| Formula | Symmetry | System | Functional | Remark | Result |
|---|---|---|---|---|---|
| Cd2SnGeO6 | R3 | on the lattice of Zn2SnGeO6 | DFT-PBEsol | - | calculated smallest valence-to-conduction band gap at the same k-point 1.224 eV |
| PbTiO₂S | P4/mmm | - | DFT-PBE | - | atomic volume 15.7 Å³ per atom |
| WPtSe₂Te₂ | P2/m | - | DFT (LDA) | - | calculated energy band gap 0.00 eV |
| Co₂NCl | P3m1 | - | DFT-PBE | doubtful | D(E) averaged from about 0.2 eV below to about 0.2 eV above EF 0.951 states/eV per atom; average Fermi velocity 1.446 10⁵ m/s; near-EF spin polarization -39.62 %; maximum local spin moment 1.529 μ_B |
| Ce₂FeAlO₆ | P4/mmm | - | PET-OMat-S (machine-learned potential) | - | G_Hill 90.44 GPa; Hill Young's modulus EH 212.8 GPa; elastic stiffness constant C11 227.6 GPa; elastic stiffness constant C12 45.40 GPa; elastic stiffness constant C13 50.20 GPa; elastic stiffness constant C33 239.3 GPa |
| SnSi2 | P-3m1 | - | rSCAN | - | D(E) averaged from about 0.2 eV below to about 0.2 eV above EF 0.222 states/eV per atom |
| HfZrTi2O8 | Pmmm | +1% biaxial strain in the (001) plane | PET-OMat-S (machine-learned potential) | - | E(ε) − E(0) 3.885 meV per atom; mean in-plane stress σ∥ (positive = tensile) 5.133 GPa |
| NbSnTe₄ | P2/m | - | DFT-r2SCAN | - | D(E) averaged from about 0.2 eV below to about 0.2 eV above EF 0.426 states/eV per atom |